At the r2SCAN+rVV10 level, Y6MnSb2 (space group P-62m, #189) shows a DOS at E_F of 0.31 per eV per atom.

According to r2SCAN+rVV10, Ho6MnTe2 (space group P-62m, #189) has an EFG V_zz (Mn) of 2.40 ×10²¹ V/m², a (V_xx − V_yy)/V_zz at the Mn site of 0.00, a modulus of the manganese nuclear quadrupole coupling e²Qq/h of 19.1 MHz, a Mn NQR frequency ν_NQR (highest line) of 5.74 MHz, an EFG V_zz (Te) of -4.40 ×10²¹ V/m² and a (V_xx − V_yy)/V_zz at the Te site of 0.00.

According to DFT-r2SCAN, Ba2SrO3 (space group Fddd, #70) has a dE_g/dP of -35.2 meV/GPa, a computed band gap volume deformation potential of 2.80 eV, a computed a_V (lowest direct gap) of 2.75 eV and a bulk modulus of 79.7 GPa.

According to r2SCAN+U, Sn3MoF9 (space group Cc, #9) has an elastic tensor component C46 of 0.6 GPa.

At the DFT-r2SCAN level, Au5Ga2Bi2 (space group P-1, #2) shows a mean Bader basin volume V_Bader of Au of 24.1 Å3, a mean Bader basin volume V_Bader of Ga of 14.2 Å3 and a mean Bader basin volume V_Bader of Bi of 30.2 Å3.

According to DFT-r2SCAN, tungsten dinitride (WN2) (space group Fd-3m, #227) has a shear modulus of 28.2 GPa, a Young's modulus (Y) of 78.9 GPa, a Poisson's ratio of 0.40, a crystal density of 4.58 g/cc, a bulk modulus of 131 GPa and a universal elastic anisotropy index of 0.25. Experiment gives WN2 (hexagonal) a density of 7700 kg/m³.

At the DFT-r2SCAN level, Mg2PtZn (space group Cmcm, #63) shows a bulk modulus K of 84 GPa.

According to r2SCAN+rVV10, C2H5KN3O4PS (space group P-1, #2) has an EFG V_zz (K) of -1.47 ×10²¹ V/m², a (V_xx − V_yy)/V_zz at the K site of 0.41, a modulus of the potassium nuclear quadrupole coupling e²Qq/h of 2.14 MHz, a K NQR frequency ν_NQR (highest line) of 1.10 MHz, an EFG V_zz (P) of -4.99 ×10²¹ V/m² and a (V_xx − V_yy)/V_zz at the P site of 0.88.

At the DFT-r2SCAN level, Mn3Co4Si (space group I4/mmm, #139) shows an atomic volume of 11.2 A^3/atom.

At the DFT-r2SCAN level, La2MgZn16 (space group R3m) (remark: metallic, and in good metals electrons carry most of the heat) shows a bulk/shear modulus ratio of 1.47, a longitudinal sound velocity of 4.74 km/s, a transverse acoustic velocity of 2.83 km/s, a Debye velocity of 3.13 km/s, a T_Debye of 366 K and a κ_ph,min of 0.89 W m-1 K-1.

According to r2SCAN+rVV10, PrOI (space group P4/nmm) has a bulk modulus K of 34 GPa.

At the DFT-r2SCAN level, Ba(NH3)(BH4)2 (space group Pnma) shows a mean Bader basin volume V_Bader of Ba of 25.5 Å3, a mean Bader basin volume V_Bader of B of 3.6 Å3, a mean Bader basin volume V_Bader of N of 17.2 Å3 and a mean Bader basin volume V_Bader of H of 8.7 Å3.

According to r2SCAN+SOC, KAgHgBr6 (space group P1, #1) has a bandgap (r2SCAN, SOC included) of 1.76 eV.

At the r2SCAN+rVV10 level, IrSI (space group Pmmn, #59) shows a nearest-neighbour Ir–S distance of 2.36 Å and a nearest-neighbour Ir–I distance of 2.69 Å.

At the DFT-r2SCAN level, SrCrNiAs2 (space group I-4m2) shows a mean net atomic charge of Sr from Bader analysis of 1.44 e, a mean net atomic charge of Cr from Bader analysis of 0.87 e, a mean net atomic charge of Ni from Bader analysis of -0.02 e and a mean net atomic charge of As from Bader analysis of -1.14 e.

At the r2SCAN+U level, Mn9Fe4O24 (space group Cm, #8) shows an energy above the convex hull of 99 meV atom⁻¹ and a crystal density of 4.45 g/cc.

According to DFT-HSE06, Rb4NaCuO2Se (space group P4/mmm, #123) has a computed E_g (direct) of 2.30 eV and a computed E_g (with SOC) of 2.25 eV.

According to DFT-r2SCAN, Sc6ZnAl3 (space group P21/m) has a net magnetization of 0.00 μ_B/atom.

According to DFT-r2SCAN, Ca3Mg2In3 (space group Immm, #71) has a mean net atomic charge of Ca from Bader analysis of 1.25 e, a mean net atomic charge of Mg from Bader analysis of 1.13 e and a mean net atomic charge of In from Bader analysis of -2.00 e.

At the DFT-r2SCAN level, NiAlCr4S8 (space group F-43m, #216) shows a mean Bader basin volume V_Bader of Ni of 13.3 Å3, a mean Bader basin volume V_Bader of Al of 5.5 Å3, a mean Bader basin volume V_Bader of Cr of 9.6 Å3 and a mean Bader basin volume V_Bader of S of 23.0 Å3.

At the DFT-r2SCAN level, Ti4AuSnN2 (space group P-6m2, #187) shows a bulk modulus K of 174 GPa.

According to DFT-r2SCAN, MnPt5As (space group P4/mmm, #123) has a per-atom electron population of the occupied Mn(3d) states of 5.4, an occupied Mn 3d band center relative to the Fermi level of -2.81 eV, a per-atom electron population of the occupied Pt(5d) states of 9.0, an occupied Pt 5d band center relative to the Fermi level of -3.32 eV, a per-atom electron population of the occupied As(4s) states of 1.6 and an occupied As 4s band center relative to the Fermi level of -12.66 eV.

At the r2SCAN+rVV10 level, TlAg3TiSe4 (space group P-43m, #215) shows a mean Bader basin volume V_Bader of Tl of 35.5 Å3, a mean Bader basin volume V_Bader of Ag of 24.7 Å3, a mean Bader basin volume V_Bader of Ti of 10.8 Å3 and a mean Bader basin volume V_Bader of Se of 33.1 Å3.

At the r2SCAN+rVV10 level, potassium arsenide (K3As) (space group P63/mmc, #194) shows a shear modulus of 8.0 GPa, a Young's modulus (Y) of 20.4 GPa, a Poisson's ratio of 0.28, a crystal density of 2.19 g/cc, a bulk modulus of 15.5 GPa and a universal elastic anisotropy index of 0.74. Experimentally, it has a density of 2.14 g/cm³ (hexagonal, calculated from crystal structure).